At the DFT-PBEsol level, neutral antisite Sb on the S sublattice (SbS) (3-fold site) in a sheet of Sb2S3 (30-atom cell, Sb-rich growth conditions) shows a formation energy of 1.30 eV.
According to HISS, the (110) surface of Ba4Mg3Ag (space group P4/mmm) (14.8 Å film) has a work function of 2.51 eV.
According to DFT-r2SCAN, PdPtCu2 (space group P4/mmm) (remark: doubtful: the cell and its end members may not have kept one structure) has an energy of mixing from PdCu and PtCu in the Pm-3m structure of -14.27 meV/atom.
According to DFT-r2SCAN, quadruple perovskite SrFe4Cu3O12 (remark: doubtful) has a density of states within about 0.4 eV of the Fermi level of 0.240 states/eV per atom, a spin polarisation near the Fermi level of 13.15 % and a largest spin moment on one atom of 3.271 μB.
At the DFT-r2SCAN level, a Ga substitutional on Sn (GaSn) in Sc5Sn3 (space group P63/mcm, #193) (substituted fraction x = 1/12) shows a density of states within about 0.4 eV of the Fermi level of 0.652 states/eV per atom.
At the DFT-r2SCAN level, a (100) slab of Na2AgAsS4 (space group I-4, #82) (film thickness 10.5 Å) shows an ionization potential of 5.80 eV.
According to r2SCAN+rVV10, the neutral S self-interstitial (S_i) in TaMo3SSe7 (space group P3m1, #156) (36 atoms per supercell) has a density of states within about 0.4 eV of the Fermi level of 0.278 states/eV per atom.
According to DFT-HSE06, the neutral Te self-interstitial (Te_i) in WMo2VTe8 (space group P3m1, #156) (36-atom simulation cell, with respect to the elemental phases) (remark: doubtful: it includes the strain energy of another functional's geometry) has a formation energy of 1.81 eV.
According to DFT (LDA), an I substitutional on Se (ISe) (site 3 of 4) in a sheet of PtSSe (substituted fraction x = 1/12) (remark: doubtful) has a work function of 4.78 eV.
According to DFT-PBEsol, a (010) slab of Rb4Au2O (space group C2/m, #12) (film thickness 8.7 Å) has a surface energy of 0.20 J/m2.
According to DFT-PBEsol, AgF3 (space group Im-3) has a density of states within about 0.4 eV of the Fermi level of 0.284 states/eV per atom.
According to r2SCAN+rVV10, a two-dimensional structure of MoVSe2Te2 (space group Pm, #6) (thickness 1 layer) has a magnetic moment of 0.16 μB/atom.